Within r²SCAN, a near-interface V_O–N defect in the m-HfO2(001)/a-SiO2 stack (distance to interface 1 = 2.5 Å, in m-HfO2) (remark: one site in one model; shallow levels aren't counted; includes a wider rearrangement of the stack) is found to have a favored charge state at EF = EV of monoclinic HfO2 of 4 e and a thermodynamically stable charge q with EF at EC of monoclinic HfO2 of -1 e.